Computed values

r2SCAN+rVV10 gives GeHgLi2Te4 (I-42m, No. 121) a density ρ of 5.43 g/cm3, an energy relative to competing phases of 18 meV per atom and a cohesive energy of 2.75 eV/atom.
r2SCAN gives Ge<sub>3</sub>Mn<sub>5</sub> (I4/mcm) a density ρ of 6.93 g/cm3, an energy relative to competing phases of 20 meV per atom, a cohesive energy of 3.64 eV/atom and a total density of states (TDOS) at E<sub>F</sub> of 0.43 per eV per atom.
r2SCAN+D4 gives BiO<sub>2</sub>Y<sub>2</sub> (I4/mmm) a density ρ of 6.96 g/cm3, an energy relative to competing phases of -65 meV per atom and a total density of states (TDOS) at E<sub>F</sub> of 0.12 per eV per atom.
r2SCAN predicts that AlHfNi (Pnma) has a density ρ of 9.43 g/cm3, a cohesive energy of 5.49 eV/atom and a total density of states (TDOS) at E<sub>F</sub> of 0.577 per eV per atom.
r2SCAN predicts that B<sub>2</sub>C<sub>2</sub>Ta<sub>3</sub> (P-6m2) has a density ρ of 13.64 g/cm3, an energy relative to competing phases of 57 meV per atom, a cohesive energy of 8.02 eV/atom and a total density of states (TDOS) at E<sub>F</sub> of 0.37 per eV per atom.
r2SCAN predicts that OP<sub>2</sub>Sr<sub>3</sub> (P4/mbm) has a density ρ of 4.15 g/cm3, an energy relative to competing phases of 30 meV per atom and a cohesive energy of 4.30 eV/atom.
r2SCAN gives LuO(OH) (I4/m) a density ρ of 6.14 g/cm3, an energy relative to competing phases of 72 meV per atom and a cohesive energy of 5.85 eV/atom.
r2SCAN predicts that La<sub>3</sub>Pd<sub>4</sub>Se (P4/mmm) has a density ρ of 8.06 g/cm3, an energy relative to competing phases of 50 meV per atom, a cohesive energy of 5.00 eV/atom and a total density of states (TDOS) at E<sub>F</sub> of 0.47 per eV per atom.
r2SCAN gives F<sub>6</sub>Mg<sub>2</sub>Sr (P-31m) a density ρ of 3.39 g/cm3, an energy relative to competing phases of 21 meV per atom and a cohesive energy of 5.11 eV/atom.
In the lab, Ag2MoO4 (Fd-3m) shows a density of 6.179 g/cm³ (spinel (H1_1)). r2SCAN+rVV10 predicts that spinel silver(I) molybdate has a density ρ of 6.32 g/cm3, an energy relative to competing phases of -17 meV per atom and a cohesive energy of 4.72 eV/atom.
r2SCAN predicts that HfTi3N4 (I4/mmm) has a density ρ of 7.77 g/cm3, an energy relative to competing phases of 33 meV per atom, a cohesive energy of 6.85 eV/atom and a total density of states (TDOS) at E<sub>F</sub> of 0.41 per eV per atom.
r2SCAN gives Nb<sub>6</sub>PbTe (Cmcm) a density ρ of 8.39 g/cm3, an energy relative to competing phases of 72 meV per atom, a cohesive energy of 5.52 eV/atom and a total density of states (TDOS) at E<sub>F</sub> of 0.71 per eV per atom.
r2SCAN predicts that Ga<sub>8</sub>In<sub>2</sub>Ni<sub>3</sub>Pt<sub>2</sub> (R-3m) has a density ρ of 8.92 g/cm3, an energy relative to competing phases of 61 meV per atom, a cohesive energy of 3.93 eV/atom and a total density of states (TDOS) at E<sub>F</sub> of 0.37 per eV per atom.
HSE06 gives GeMg<sub>2</sub>NiZn<sub>2</sub> (C2/m) a density ρ of 5.49 g/cm3 and an energy relative to competing phases of 88 meV per atom.
r2SCAN+rVV10 predicts that Ge<sub>8</sub>KSb<sub>4</sub>Te<sub>4</sub>Zr<sub>8</sub> (Cmmm) has a density ρ of 6.58 g/cm3, an energy relative to competing phases of -3 meV per atom, a cohesive energy of 4.93 eV/atom and a total density of states (TDOS) at E<sub>F</sub> of 0.24 per eV per atom.
r2SCAN+rVV10 gives InSb<sub>2</sub>Te<sub>4</sub> (R-3m) a density ρ of 6.49 g/cm3, an energy relative to competing phases of 37 meV per atom, a cohesive energy of 2.80 eV/atom and a total density of states (TDOS) at E<sub>F</sub> of 0.45 per eV per atom.